DFT results

ordered Al$_{0.75}$In$_{0.25}$P (space group Amm2, No. 38), atomic ordering with Ima2 symmetry | MACE-MPA-0 (machine-learned potential) | energy relative to the P-43m order 10.83 meV/atom
ordered Al$_{0.75}$In$_{0.25}$N (space group Amm2, No. 38), atomic ordering with Imm2 symmetry | SCAN (remark: doubtful: it includes the strain energy of another functional's geometry) | energy relative to the P-43m order 24.14 meV/atom
ordered Sn$_{0.75}$Si$_{0.25}$C (space group Amm2, No. 38), atomic ordering with Imm2 symmetry | vdW-DF-cx (remark: doubtful: it includes the strain energy of another functional's geometry) | energy relative to the P-43m order 33.56 meV/atom
Al4Sb3P (space group Amm2), Imm2 order | SevenNet-0 (machine-learned potential) | energy relative to the P-43m order 3.464 meV/atom